amorphous HfO2 with 6.7 OH per nm², reaction O-H* + Hf(NEtMe)4 → O-Hf(NEtMe)3* + HNEtMe (Hf(NEtMe)4 = tetrakis(ethylmethylamido)hafnium) at a full inhibitor layer of trimethoxy(propyl)silane (bound by Si(nPr)(OMe)3 + H* → SiC5H13O2* + CH4O; 2.5 per nm²), less one molecule per cell,, 1.19 nm² cell, gas at 10 Pa | transition-state theory on optB88-vdW//r²SCAN+rVV10 (remark: not checked against measurements; crowded by its periodic images; one patch of a glass that a learned potential made; with estimated vibrations) | Arrhenius activation energy for reaction from the adsorbed state (250 °C) 1.24 eV | log10 of the forward rate constant from the adsorbed state (s⁻¹) at 250 °C -1.8
clean Mo(110), reaction MoO2Cl2 → MoO2Cl2* (between the inhibitors) at a full inhibitor layer of hexafluoroacetylacetone (enol) (bound by Hhfac → C5HO2F6* + ½ H2; 2.6 per nm²), 1.54 nm² cell, gas at 10 Pa | transition-state theory on rev-vdW-DF2//r²SCAN+rVV10 (remark: not checked against measurements; from a constrained structure, not a true saddle; the inhibitors move aside, over an unknown barrier; the top may be a constrained point on the way into the layer; with estimated vibrations) | Arrhenius activation energy for reaction from the adsorbed state (400 °C) 1.27 eV | log10 of the forward rate constant from the adsorbed state (s⁻¹) at 400 °C 2.6 | common logarithm of the rate coefficient for the reverse process (per second) at 400 °C -7.2 | log10 of the reactive sticking probability at 400 °C -12.7
hydroxylated monoclinic ZrO2(-111), with 4.5 bridging OH per nm², reaction O-H* + MoO2Cl2 → O-MoO2Cl* + HCl at a full inhibitor layer of acetic acid (bound by AcOH + OH* → C2H3O2* + H2O; 4.5 per nm²), less one molecule per cell,, 1.33 nm² cell, gas at 10 Pa | transition-state theory on ωB97M-V//r²SCAN+rVV10 (remark: not checked against measurements; with estimated vibrations) | Arrhenius activation energy for reaction from the adsorbed state (400 °C) 1.38 eV | log10 of the forward rate constant from the adsorbed state (s⁻¹) at 400 °C 2.9 | log10 of the reactive sticking probability at 400 °C -0.1
disordered RuO2 adlayer on Ru(0001) with surface OH coverage of 3.8 per nm² (model of native RuOx on Ru), reaction O-H* + Ru(tmm)(CO)3 → O-Ru(CO)3(tmm·H)* (Ru(tmm)(CO)3 = tricarbonyl(trimethylenemethane)ruthenium) at a full inhibitor layer of bis(dimethylamino)dimethylsilane (bound by SiMe2(NMe2)2 + H* → SiC4H12N* + C2H7N; 1.9 per nm²), less one molecule per cell,, 1.57 nm² cell, gas at 10 Pa | transition-state theory on optB88-vdW//r²SCAN+rVV10 (remark: not checked against measurements; from a constrained structure, not a true saddle; its electronic state is in doubt; one patch of a glass that a learned potential made; the true top may be higher; with estimated vibrations) | Arrhenius activation energy for reaction from the adsorbed state (250 °C) 0.82 eV | log10 of the forward rate constant from the adsorbed state (s⁻¹) at 250 °C 4.5 | log10 of the site-normalized forward reaction rate in s⁻¹ at 250 °C, treating the reaction as irreversible -0.3